Simulation summary

- potassium thallium bromide (KTlBr4) (space group Pnna), (010) surface, top layer half a layer of K, then Br, from the bulk band edges: r2SCAN+rVV10 CBM depth below vacuum 4.26 eV